With MACE-MPA-0 (machine-learned potential), we obtain for neutral N_Ga in ScGaN2 (Pmmn) (pure-element reservoirs, 32-atom supercell) a formation energy of 4.66 eV.

With optB88-vdW, we obtain for neutral V_Ge in GeC3 (P-4m2) (32-site supercell, μ_C at the C-rich limit) (remark: doubtful: it includes the strain energy of another functional's geometry) a formation energy of 3.44 eV.

Calculations on neutral Te_Cu in RbLiCu2Te2 (P-3m1) (pure-element reservoirs, 24-atom supercell) with PBE yield a formation energy of 1.53 eV.

Calculations on neutral V_N in TaNbN2 (P-6m2) (pure-element reservoirs, 36-atom supercell) with MACE-MPA-0 (machine-learned potential) yield a formation energy of 3.39 eV.

Calculations on neutral V_N (site 3 of 6) in InAl2N3 (P3m1) (pure-element reservoirs, 36-atom supercell) with PBEsol yield a formation energy of 0.74 eV.

Calculations on neutral V_B in τ-Ni23B6 (29-site supercell, μ_B at the B-rich limit) with r2SCAN (remark: doubtful: it includes the strain energy of another functional's geometry) yield a formation energy of 1.82 eV.

With PBEsol+D3(BJ), we obtain for neutral V_Sb (site 1 of 6) in Sb6SeTe8 (P1) (pure-element reservoirs, 30-atom supercell) (remark: doubtful: it includes the strain energy of another functional's geometry) a formation energy of 1.75 eV.

With PET-OMat-S (machine-learned potential), we obtain for neutral Co_Mn in MnCoB2 (I-4m2) (pure-element reservoirs, 32-atom supercell) a formation energy of 0.52 eV.

Calculations on neutral C_i in TiNb2Al9 (C2/m) (pure-element reservoirs, 36-atom supercell) with PBEsol yield a formation energy of 0.81 eV.

With LDA, we obtain for neutral V_Cd in MgCdZnO3 (Imm2) (pure-element reservoirs, 30-atom supercell) (remark: doubtful: it includes the strain energy of another functional's geometry) a formation energy of 5.55 eV.

Calculations on neutral V_Ge in SiGe (C2/c) (64-site supercell, μ_Si at the Si-rich limit) with r2SCAN (remark: doubtful: it includes the strain energy of another functional's geometry) yield a formation energy of 3.69 eV.

Calculations on neutral In_Sb in InAlAsSb (Pmm2) (pure-element reservoirs, 32-atom supercell) with PBE (remark: doubtful) yield a formation energy of 1.51 eV.